Computed values

## bare TiSi2 (001) substrate (C54 phase), surface Ti atom (bonded to 8 Si, and to Cl and Mo of the adsorbate; level with the adsorbate-free surface's top heavy atom) beside intact adsorbed MoO2Cl2, θ = 0.64 nm⁻²
r2SCAN on r2SCAN+rVV10 geometries results
remark: the thin slab distorts; the surface is metastable, as it has a lower form; partly dissociated, with a bond stretched by over 18%; at best metastable, as a reacted form is lower
Q_Bader of Ti (ground state): 1.34 e
q_Bader(Ti) with the core hole (hole charge included): 0.93 e

## rutile (TiO2), H_i-V_Ti pair, charge state -3
r²SCAN results
average partial charge from Bader analysis of 2 titanium atoms 3.1 Å away from the defect center: 2.31 e
Ti Bader charge (one atom, 3.2 Å from the defect center): 2.31 e
O Bader charge (one atom, 3.3 Å from the defect center): -1.18 e
O Bader charge (one atom, 3.4 Å from the defect center): -1.18 e
Ti Bader charge (one atom, 3.4 Å from the defect center): 2.30 e
Ti Bader charge (one atom, 3.6 Å from the defect center): 2.30 e

## bare TiN(100), surface Ti atom (bonded to 5 N, and to C of the adsorbate; 0.1 Å below the adsorbate-free surface's top heavy atom) beside intact adsorbed (benzene)(1,3-cyclohexadiene)ruthenium, coverage 0.86 per nm²
r2SCAN on r2SCAN+rVV10 geometries results
remark: partly dissociated, with a bond stretched by over 18%
Q_Bader of Ti (ground state): 1.82 e
q_Bader(Ti) with the core hole (hole charge included): 1.44 e